[r2SCAN meta-GGA] (111)-oriented antiperovskite Co3CuN surface: E_vac − EF = 5.29 eV
[r2SCAN meta-GGA] (10-10)-oriented Zr10Al3Sb3 surface (P-62m): E_vac − EF = 4.21 eV
[r2SCAN meta-GGA] La2PtSi2 (C2/m), (20-1) surface: E_vac − EF = 2.76 eV
[r2SCAN meta-GGA] (010)-oriented Zr3GaC surface (Cmcm): E_vac − EF = 3.90 eV
[r2SCAN meta-GGA] (10-14)-oriented ZrVC2 surface (R-3m): E_vac − EF = 3.75 eV
[r2SCAN meta-GGA] ScHf3 (P63/mmc), (11-20) surface: E_vac − EF = 3.40 eV
[r²SCAN+rVV10] (041)-oriented TiTe5 surface (Cmcm): E_vac − EF = 4.66 eV
[r2SCAN meta-GGA] (001)-oriented La3RhSn surface (Pnma): E_vac − EF = 2.48 eV
[DFT (PBEsol)] NaZn4Sb3 (P63/mmc), (0001) surface: E_vac − EF = 1.96 eV
[r2SCAN meta-GGA] (21-30)-oriented PtPb surface (P63/mmc): E_vac − EF = 4.29 eV
[r2SCAN meta-GGA] (210)-oriented Zr3GeSi surface (Cmmm): E_vac − EF = 3.74 eV
[r2SCAN meta-GGA] (116)-oriented ScMn2Ga5 surface (I4/mmm): E_vac − EF = 4.09 eV
[r2SCAN meta-GGA] (21-30)-oriented Sc2RuAl3 surface (P63/mmc): E_vac − EF = 3.79 eV
[r2SCAN meta-GGA] (130)-oriented Ba2AlGe2 surface (Ibam): E_vac − EF = 2.30 eV
[r2SCAN meta-GGA] Er3Ni6Sn5 (Immm), (031) surface, no spin: E_vac − EF = 3.92 eV
[r2SCAN meta-GGA] (0001)-oriented La2Co2Br surface (P-6m2): E_vac − EF = 3.46 eV
[r2SCAN meta-GGA] (001)-oriented YCuSb2 surface (P4/nmm): E_vac − EF = 4.80 eV
[r2SCAN meta-GGA] (10-10)-oriented Y3Co8Sn4 surface (P63mc): E_vac − EF = 2.99 eV
[r²SCAN+rVV10] (103)-oriented ThRu2Si2 surface (I4/mmm): E_vac − EF = 4.05 eV
[r2SCAN meta-GGA] (211)-oriented LaPd2O4 surface (I41/a): E_vac − EF = 4.58 eV
[r²SCAN+rVV10] (001)-oriented Hf2NbIn surface (Cmcm): E_vac − EF = 4.37 eV
[r2SCAN meta-GGA] (001)-oriented Y3Cu2Ga9 surface (Immm): E_vac − EF = 3.87 eV
[r2SCAN meta-GGA] A15 Zr3Sn (Pm-3n), (211) surface: E_vac − EF = 3.61 eV
[r2SCAN meta-GGA] (010)-oriented TiTa2C3 surface (Immm): E_vac − EF = 3.52 eV
[r2SCAN meta-GGA] (100)-oriented HoRh2P2 surface (P4/nmm): E_vac − EF = 4.24 eV
[r2SCAN meta-GGA] RhIrIn2 (Fm-3m), (331) surface: E_vac − EF = 4.68 eV
[r²SCAN+rVV10] (101)-oriented L10 MnGa surface (P4/mmm): E_vac − EF = 4.62 eV
[r2SCAN meta-GGA] (112)-oriented ZrNb2Pd9 surface (I4/mmm): E_vac − EF = 4.22 eV
[r2SCAN meta-GGA] (111)-oriented Fe3Ag surface (Pm-3m): E_vac − EF = 4.67 eV
[r2SCAN meta-GGA] (11-26)-oriented rhombohedral Ni3C surface, spin-paired calculation: E_vac − EF = 4.84 eV
[r²SCAN+rVV10] (110)-oriented RbHg2In4 surface (Cmmm): E_vac − EF = 3.90 eV
[r²SCAN+rVV10] (041)-oriented Hf4N surface (Cmce): E_vac − EF = 4.09 eV